{"formula": "Hf2V2SSe7", "sg": "P3m1", "xc": "SOGGA", "magnetic moment [μB per atom]": 0.1}
{"formula": "K₂SCl₄Br₂", "sg": "I4/mmm", "xc": "HLE16", "electron effective mass [electron masses]": 0.90}
{"formula": "HgMgSeTe", "sg": "Pmm2", "xc": "PBEsol", "remark": "without LO-TO splitting", "highest zone-center phonon [cm⁻¹]": 272}
{"formula": "CuCoRhIr", "sg": "P3m1", "case": "magnetic configuration: parallel", "xc": "BEEF-vdW", "volume [Å³ per atom]": 13}
{"formula": "PdTiGe", "sg": "P-6m2", "xc": "OFR2", "formation energy [eV per atom]": -0.6}
{"formula": "CuAlBaS₃", "sg": "Cmcm", "xc": "WC", "onset of strong absorption (10 per μm) [eV]": 2.286, "reflectance at 589 nm [%]": 28.61, "refractive index at 589 nm": 3.278, "extinction coefficient at 589 nm": 0.256, "refractive index at 193 nm": 2.448, "extinction coefficient at 193 nm": 2.143}
{"formula": "Sb₄SSeTe₄", "sg": "R3m", "xc": "PET-OMat-S (machine-learned potential)", "remark": "doubtful: it includes the strain energy of another functional's geometry", "formation energy [eV per atom]": -0.2}
{"formula": "Zr₃Ca₂O₈", "sg": "C2/m", "xc": "PBEsol", "formation energy [eV per atom]": -3.4}
{"formula": "CuScBaSe₃", "sg": "Cmcm", "case": "uniaxially strained by +1.5% along [100]", "xc": "r2SCAN", "electron effective mass [electron masses]": 0.69}
{"formula": "MnTl₂F₄", "sg": "I4/mmm", "xc": "WC", "formation energy [eV per atom]": -2.1}
{"formula": "SrAuAg", "sg": "C2/m", "xc": "r2SCAN", "remark": "doubtful: it includes the strain energy of another functional's geometry", "formation energy [eV per atom]": -0.6}
{"formula": "Cs₃Cl₂Br", "sg": "P-6m2", "case": "under uniaxial strain of +1.6% in the [0001] direction, other dimensions fixed", "xc": "PBEsol", "lowest optical phonon at the zone centre (negative if imaginary) [cm⁻¹]": 33.04, "mean electronic relative permittivity": 2.561, "long-wavelength refractive index (mean over directions)": 1.600, "birefringence (extraordinary less ordinary index)": 0.038}
{"formula": "Pt₂NiCo", "sg": "P-6m2", "xc": "EAM (force field)", "bulk modulus [GPa]": 230}
{"formula": "calcium nitride chloride", "sg": "R-3m", "case": "under +3% shear between [1-100] and [11-20]", "xc": "TPSS", "remark": "doubtful", "hole mass (harmonic mean over directions) [m_e]": 2.295}
{"formula": "Sc2AsSb", "sg": "P4/mmm", "xc": "PBEsol", "remark": "without LO-TO splitting", "highest zone-center phonon [cm⁻¹]": 272}
{"formula": "COSe", "sg": "R3m", "case": "with the lattice vectors of COS", "xc": "rMGGAC", "calculated smallest direct gap [eV]": 4.832}